Calculated properties

compound; space group; system; theory; remark; ΔHf [eV/atom]
Ag2ZnAsSe2S2; C2; -; HSE06; doubtful: it includes the strain energy of another functional's geometry; -0.23
TaMnPt2; I4/mmm; -; LDA; doubtful: it includes the strain energy of another functional's geometry; -0.52
ScHfZrZn3; I4/mmm; -; r2SCAN+SOC; doubtful: it includes the strain energy of another functional's geometry; -0.32
Cu4Co2SiGeO10; Cm; -; PBEsol; doubtful; -1.12
Ta3V3RhNi; R3; -; LAK; doubtful: it includes the strain energy of another functional's geometry; -0.17
Ga6NSb3As2; Pm; -; PBEsol; -; -0.05
AsSeCl; P63mc; -; r2SCAN+D4; -; -0.43
Nb3WMo2; Imma; -; r2SCAN; -; -0.10
Rh2Au3Zn4; P-3m1; -; r2SCAN; -; -0.30
Sr2CaO3; P-3m1; -; HSE06; -; -2.82
Sn2S3; P21/m; atomically thin sheet, 1 layer; LDA; doubtful: it includes the strain energy of another functional's geometry; -0.42
Ag4Cd2Ge2SeSTe6; Pm; -; PBEsol; -; -0.14